Calculated properties

When Ga$_{2}$InBNP$_{3}$ (P1, No. 1) is calculated with DFT-PBEsol, the m$_{h}$* (harmonic average over directions) is 0.399 m_0, the G$_{Hill}$ is 60.73 GPa, the VRH Young's modulus is 153.5 GPa, the highest Γ-point phonon frequency of the simulation cell is 825.8 cm⁻¹, the ΔE$_{mix}$ vs. Cm Ga$_{3}$BNP$_{3}$ and Cm In$_{3}$BNP$_{3}$ is 32.58 meV per atom and the VRH Poisson's ratio is 0.264.